PET-OMat-S+D3(BJ) (machine-learned potential) gives Zr₂TiHfO₈ (P1̄, no. 2) (remark: doubtful: the cell and its end members may not have kept one structure) a ΔE_mix vs. P21/c HfZrO₄ and P21/c TiZrO₄ of 8.051 meV atom⁻¹.